Task: estimate the PW91+SOC result for Al4As3P in P-43m.
Answer: conduction-band effective mass 0.30 m_e

Task: estimate the r2SCAN+rVV10 result for Na2Se3 in Cmc2_1.
Answer: conduction-band effective mass 0.39 m_e

Q: What does DFT-PBE give for In3AlO6 in Cm?
A: The conduction-band effective mass is 0.18 m_e.

Q: What does TPSS give for H4MnO2BrCl in Cm (remark: doubtful)?
A: The conduction-band effective mass is 2.55 m_e.